Relaxed structures from a DFT study of the aqueous equilibrium [Ga(C6H5N3)(H2O)5]³⁺ + C6H5N3 ⇌ [Ga(C6H5N3)2(H2O)4]³⁺ + H2O; ligand, in any protonation state: benzotriazole

They can include metastable forms and fragments. Learned potentials proposed many of the starting structures.

A dissolved species (12 C, 1 Ga, 18 H, 6 N and 4 O atoms, charge +3, singlet), relaxed in B3LYP-D4 in a continuum of water:
41
pbc="F F F"
Ga 0.72 1.469 -1.304
C -2.011 -1.745 -1.22
C -2.398 -3.055 -0.898
C -1.404 -3.863 -0.369
C -0.076 -3.393 -0.173
C 0.306 -2.101 -0.497
C -0.698 -1.271 -1.03
N -0.707 0.045 -1.439
N -1.901 0.383 -1.851
N -2.679 -0.666 -1.728
H -3.419 -3.406 -1.053
H -1.642 -4.892 -0.094
H 0.665 -4.077 0.246
H 1.326 -1.75 -0.352
C 1.195 0.182 2.691
C 0.713 -0.263 3.932
C -0.665 -0.274 4.072
C -1.532 0.147 3.026
C -1.054 0.589 1.804
C 0.345 0.596 1.647
N 1.172 0.937 0.597
N 2.423 0.768 0.935
N 2.451 0.325 2.169
H 1.388 -0.58 4.728
H -1.103 -0.612 5.014
H -2.61 0.122 3.197
H -1.725 0.922 1.014
O -0.646 2.813 -0.656
O 2.107 0.213 -2.074
O 0.323 2.104 -3.188
O 2.116 2.936 -1.172
H -3.661 -0.595 -2.003
H 3.352 0.136 2.613
H -0.373 3.747 -0.686
H -1.541 2.768 -1.037
H 2.987 0.592 -2.243
H 1.863 -0.292 -2.87
H 0.018 3.024 -3.287
H 1.022 1.966 -3.852
H 2.466 3.275 -2.015
H 2.886 2.777 -0.595

A dissolved species (12 C, 1 Ga, 18 H, 6 N and 4 O atoms, charge +3, singlet), relaxed in B3LYP-D4 in a continuum of water:
41
pbc="F F F"
Ga 1.192 0.964 -1.401
C -2.877 0.147 -0.635
C -4.007 0.074 0.194
C -3.84 0.557 1.481
C -2.602 1.096 1.93
C -1.49 1.172 1.11
C -1.647 0.681 -0.199
N -0.787 0.573 -1.271
N -1.397 0.029 -2.29
N -2.632 -0.227 -1.928
H -4.951 -0.341 -0.161
H -4.682 0.526 2.176
H -2.533 1.463 2.956
H -0.546 1.592 1.456
C 1.611 -1.283 2.15
C 1.314 -2.364 2.995
C 0.456 -3.318 2.472
C -0.083 -3.209 1.161
C 0.214 -2.143 0.327
C 1.078 -1.164 0.851
N 1.575 0.018 0.345
N 2.354 0.594 1.222
N 2.385 -0.165 2.292
H 1.736 -2.439 3.998
H 0.185 -4.183 3.081
H -0.749 -3.996 0.801
H -0.192 -2.076 -0.68
O 3.183 1.326 -1.56
O 0.957 2.756 -0.49
O 0.942 1.9 -3.183
O 1.491 -0.743 -2.444
H -3.272 -0.657 -2.599
H 2.95 0.123 3.094
H 3.685 1.441 -0.732
H 3.446 2.055 -2.15
H 0.161 3.274 -0.702
H 1.712 3.368 -0.545
H 1.078 2.864 -3.192
H 1.427 1.539 -3.946
H 0.805 -1.005 -3.085
H 2.348 -0.819 -2.9

A dissolved species (12 C, 1 Ga, 18 H, 6 N and 4 O atoms, charge +3, singlet), relaxed in B3LYP-D4 in a continuum of water:
41
pbc="F F F"
Ga 1.187 0.988 -1.425
C -2.875 0.169 -0.607
C -3.983 0.046 0.246
C -3.787 0.471 1.551
C -2.545 1.005 1.99
C -1.454 1.129 1.146
C -1.637 0.69 -0.179
N -0.801 0.628 -1.273
N -1.437 0.131 -2.3
N -2.663 -0.141 -1.921
H -4.932 -0.361 -0.104
H -4.61 0.397 2.265
H -2.452 1.33 3.029
H -0.512 1.552 1.489
C 1.529 -1.173 2.182
C 1.222 -2.241 3.039
C 0.425 -3.236 2.497
C -0.046 -3.179 1.156
C 0.263 -2.128 0.309
C 1.069 -1.109 0.851
N 1.553 0.075 0.34
N 2.252 0.707 1.244
N 2.246 -0.019 2.336
H 1.588 -2.275 4.065
H 0.148 -4.094 3.114
H -0.67 -3.995 0.785
H -0.094 -2.092 -0.719
O 3.157 1.398 -1.671
O 1.005 2.769 -0.487
O 0.829 1.955 -3.17
O 1.49 -0.74 -2.434
H -3.32 -0.54 -2.596
H 2.747 0.315 3.163
H 3.42 2.336 -1.662
H 3.604 0.986 -2.432
H 1.101 3.565 -1.039
H 1.546 2.911 0.311
H 1.593 2.074 -3.762
H 0.092 1.64 -3.725
H 1.475 -0.68 -3.405
H 2.277 -1.263 -2.198

A dissolved species (12 C, 1 Ga, 18 H, 6 N and 4 O atoms, charge +3, singlet), relaxed in B3LYP-D4 in a continuum of water:
41
pbc="F F F"
Ga 1.728 -1.122 -0.28
C -0.574 1.752 -2.345
C -1.78 2.304 -2.806
C -2.92 1.563 -2.539
C -2.867 0.323 -1.844
C -1.677 -0.221 -1.393
C -0.512 0.524 -1.655
N 0.818 0.326 -1.356
N 1.536 1.32 -1.808
N 0.727 2.168 -2.396
H -1.807 3.255 -3.339
H -3.89 1.939 -2.871
H -3.8 -0.216 -1.665
H -1.645 -1.175 -0.869
C -1.269 -0.561 2.637
C -2.12 0.225 3.429
C -1.943 1.595 3.323
C -0.959 2.165 2.468
C -0.117 1.388 1.69
C -0.29 -0.005 1.787
N 0.326 -1.073 1.172
N -0.198 -2.198 1.584
N -1.139 -1.909 2.45
H -2.87 -0.223 4.081
H -2.575 2.262 3.913
H -0.866 3.252 2.429
H 0.639 1.83 1.044
O 0.697 -2.566 -1.254
O 2.849 0.259 0.69
O 2.764 -2.52 0.769
O 3.136 -1.298 -1.732
H 1.11 3.018 -2.816
H -1.666 -2.668 2.889
H 1.178 -3.016 -1.971
H 0.287 -3.264 -0.711
H 3.593 -0.101 1.206
H 3.206 0.999 0.166
H 2.256 -3.065 1.397
H 3.325 -3.14 0.268
H 4.015 -1.621 -1.465
H 3.295 -0.505 -2.277

A dissolved species with 12 outer waters (12 C, 1 Ga, 42 H, 6 N and 16 O atoms, charge +3, singlet), relaxed in B3LYP-D4 in a continuum of water:
77
pbc="F F F"
Ga 0.399 0.312 -0.594
C -3.739 0.216 0.425
C -4.804 0.331 1.335
C -4.473 0.796 2.597
C -3.138 1.145 2.942
C -2.09 1.038 2.044
C -2.411 0.555 0.759
N -1.655 0.29 -0.361
N -2.432 -0.158 -1.311
N -3.666 -0.21 -0.869
H -5.824 0.064 1.057
H -5.257 0.904 3.35
H -2.937 1.513 3.951
H -1.077 1.324 2.315
C 0.268 -1.706 3.116
C -0.266 -2.655 4.003
C -1.195 -3.531 3.464
C -1.577 -3.474 2.096
C -1.044 -2.542 1.22
C -0.103 -1.645 1.757
N 0.594 -0.584 1.223
N 1.334 -0.028 2.147
N 1.16 -0.681 3.27
H 0.033 -2.69 5.051
H -1.649 -4.29 4.105
H -2.313 -4.191 1.726
H -1.336 -2.508 0.172
O 2.412 0.351 -0.813
O 0.387 2.141 0.239
O 0.172 1.118 -2.417
O 0.461 -1.486 -1.489
H -4.419 -0.586 -1.515
H 1.668 -0.335 4.13
H 3.046 0.579 -0.063
H 2.728 0.812 -1.606
H 0.16 2.855 -0.406
H 1.178 2.462 0.768
H 0.06 2.1 -2.43
H 0.866 0.86 -3.091
H -0.201 -1.665 -2.22
H 1.349 -1.704 -1.877
O 2.781 -2.027 -2.776
H 2.808 -2.865 -3.265
H 3.605 -1.999 -2.263
O 4.09 0.946 1.114
H 4.076 0.288 1.827
H 5.041 1.066 0.855
O 2.428 3.004 1.679
H 2.791 3.844 1.357
H 3.128 2.322 1.509
O -5.432 -1.31 -2.589
H -4.881 -1.967 -3.09
H -5.766 -0.691 -3.256
O -3.792 -3.13 -3.796
H -2.897 -2.718 -3.733
H -3.944 -3.265 -4.743
O -0.23 3.742 -1.868
H 0.373 4.45 -2.143
H -1.124 4.109 -1.958
O -0.212 -0.762 -5.594
H 0.591 -0.356 -5.192
H -0.682 -0.028 -6.018
O 2.413 0.493 5.356
H 3.367 0.329 5.42
H 2.326 1.435 5.052
O 1.946 0.209 -4.148
H 2.376 -0.568 -3.718
H 2.661 0.763 -4.498
O -1.403 -1.783 -3.373
H -1.033 -1.377 -4.201
H -1.877 -1.065 -2.902
O 6.677 1.3 0.414
H 6.901 0.913 -0.448
H 6.921 2.236 0.332
O 2.039 3.028 4.427
H 1.122 3.3 4.588
H 2.142 3.041 3.445
